First-principles data

* Ac2 Ni1 Np1 O8 in P1̄: r2SCAN+U average Bader volume of Ni 11.4 Å^3, average Bader volume of Ac 21.5 Å^3, average Bader volume of Np 13.6 Å^3, average Bader volume of O 14.0 Å^3